With LDA, we obtain for ruthenium substituting for antimony in famatinite (Cu$_3$S$_4$Sb) (1 in 4) (remark: doubtful: it includes the strain energy of another functional's geometry) a substitution energy of 0.11 eV.

Calculations on palladium substituting for platinum in BaGe$_2$PtSn (I4mm, tetragonal) (1 in 5) with MACE-MPA-0 (machine-learned potential) yield a substitution energy of 0.23 eV.

With HSE06, we obtain for Pb substituting for Fe in FeF3 (I41/amd) (1 in 8) a substitution energy of 3.17 eV.

Calculations on Zr substituting for Sc (site 1 of 3) in ScAlN2 (P4mm) (1 in 12) with SCAN+rVV10 (remark: doubtful: it includes the strain energy of another functional's geometry) yield a substitution energy of 0.83 eV.